Computed values

compound; case; method; remark; abs. face-to-face vacuum-level offset [eV]
free-standing HfO2 slab (parent phase: polar orthorhombic Pca21, orientation: (100), cation layers: 6); polarization along c, HCl adsorbed on both sides, 1 per side per 25 Å² surface cell; PBEsol on r2SCAN+rVV10 geometries; "not checked against measurements; sensitive to the arrangement of H"; 0.00
a free-standing (11-20) film of 6 cation layers cut from α (corundum, R-3c) Al2O3; indexed on a 4.8 × 4.8 × 13.0 Å cell, with 2 H2O taken up on each face per 36 Å² cell; LDA on r2SCAN+rVV10 geometries; "not checked against measurements; sensitive to the arrangement of H"; 0.00